- Cs3Al2TaO7 (space group P6_3/mmc, hexagonal): r²SCAN formation enthalpy -2.74 eV atom⁻¹